DFT results

Crystal & Symmetry & Case & Method & Remark & CBM effective mass [m_0] & measured \\
\hline
GeSi5C6 & P3m1 & - & DFT-PBE & - & 0.30 & - \\
thallium gallium disulfide (TlGaS$_2$) & I4/mcm & - & DFT-PBEsol & - & 0.31 & - \\
NaTaS$_3$ & R3c & - & DFT-PBE & doubtful & 0.87 & - \\
ordered Hg$_{0.5}$Zn$_{0.5}$Se & P3m1 & - & r²SCAN+D3(BJ) & - & 0.05 & - \\
Sr2HfSnO6 & I4/m & - & RPBE & - & 0.39 & - \\
Mg$_2$Sb$_2$O$_7$ & C2/m & - & DFT (LDA) & - & 0.33 & - \\
cubic aluminum nitride & F$\bar{4}$3m & +2% biaxial strain in the (111) plane, other dimensions held & PW91 & - & 0.38 & - \\
PZO (PbZrO$_3$) & Amm2 & +1.6% biaxial strain in the (010) plane & DFT-r2SCAN & - & 0.37 & - \\
Sc3In2N5 & I4/mmm & +1.5% uniaxial strain along [001] & DFT-PBE & - & 0.30 & - \\
NaLaSn$_2$O$_6$ & Imm2 & - & DFT-PBEsol & - & 0.41 & - \\
ordered Mg$_{0.5}$Zn$_{0.5}$O & P3m1 & +0.5% biaxial strain in the (0001) plane & DFT-PBE & - & 0.26 & - \\
SnSi$_5$C$_6$ & R3 & +1.6% biaxial strain in the (0001) plane & DFT-PBE & - & 0.35 & - \\
CsPbF$_2$I & Pmmm & - & PBE+D3(BJ) & - & 0.48 & - \\
ordered K$_{1.5}$Na$_{0.5}$SeO$_3$ & P$\bar{3}$ & - & DFT-r2SCAN & - & 1.33 & - \\
ordered Hf$_{0.5}$Ti$_{0.5}$S$_2$ & - & two-dimensional (2D) nanosheet, on the lattice of HfTiSe4 & DFT-PBEsol & doubtful & 0.44 & - \\
Ba$_2$CaTi$_3$O$_9$ & P4/mmm & - & DFT (LDA) & - & 0.56 & - \\
ordered Y$_3$Ta$_{0.5}$Nb$_{0.5}$O$_7$ & C2/m & - & DFT-PBE & doubtful & 2.53 & - \\
KYHg2Cl8 & Cm & - & DFT-PBEsol & - & 0.86 & - \\
ordered Ba$_{0.5}$Sr$_{0.5}$TiO$_3$ & Fm$\bar{3}$m & at 20 GPa & DFT (LDA) & - & 0.50 & - \\
Na$_3$H$_6$TaO$_7$ & R3 & +2.4% biaxial strain in the (0001) plane & DFT-PBEsol & - & 0.54 & - \\
ordered W$_{0.75}$Mo$_{0.25}$Se$_2$ & Pmm2 & -0.75% biaxial strain in the (010) plane & GFN1-xTB (tight binding) & - & 0.62 & - \\
YAgSTe & Pmm2 & +2% biaxial strain in the (001) plane, other dimensions held & GLLB-SC & - & 0.43 & - \\
β-gallium selenide & - & - & SCAN & doubtful & 0.13 & electron mass = 0.5 m_e (hexagonal, in the basal plane) \\
Y$_2$Sc$_2$InN$_5$ & R3m & -0.75% uniaxial strain along [0001] & RPBE & - & 0.35 & - \\